First-principles data

calcium tin oxide Ca₂SnO₄ [Imma], Pm substituting for Ca, 4e (0, 0.25, 0.61), under optimal growth conditions for forming this defect / r²SCAN with HSE06 band edges / midgap formation energy -0.51 eV
ordered Zr₀.₅Ti₀.₅O₂ [P2/c], Ti antisite on the Zr site, in the growth environment that most promotes this defect / r²SCAN with HSE06 band edges / midgap formation energy 0.97 eV
silver zinc vanadium oxide AgZnVO₄ [I4̄], Si substituting for vanadium, at the chemical potentials of the host's decomposition phases / r²SCAN with HSE06 band edges (remark: further charges may be stable) / midgap formation energy 0.77 eV
ThNF [R3̄m], O substituting for F, in the growth environment that most promotes this defect / r²SCAN with HSE06 band edges / midgap formation energy 0.08 eV